First-principles data

According to PET-OMAD-S (machine-learned potential), La3SnO (Pm-3m) has an average volume per atom of 25 Å^3/atom.
According to PBEsol, Ga3PAsBi (No. 44) has a bulk modulus K of 61 GPa.